First-principles data

PBEsol on HSE06 geometries predicts that a complex of a strontium-for-zirconium substitution and a tantalum-for-zirconium substitution in monoclinic ZrO2 (P21/c) (charge -2, spin 1/2, about C1 symmetry, nucleus: Zr with 7 O at 2.06 to 2.27 Å, 3.42 Å from the atom with the most spin) (remark: not checked against measurements) has a ⁹¹Zr nuclear quadrupole coupling constant (NQCC) of -22.4 MHz.
r²SCAN on HSE06 geometries predicts that a complex of a carbon-for-oxygen substitution and a magnesium-for-hafnium substitution in HfZrO4 (Pc) (polar orthorhombic phase, Hf and Zr in alternate (001) planes, charge -1, spin 1/2, on the O site with 2 Hf and 1 Zr at a mean 2.11 Å, about C1 symmetry, nucleus: Zr with 7 O at 2.02 to 2.28 Å and 1 C at 2.54 Å, 2.54 Å from the atom with the most spin) has a ⁹¹Zr nuclear quadrupole coupling constant (NQCC) of 22.3 MHz and a spin density integrated over the atom's Voronoi cell of 0.018 electrons.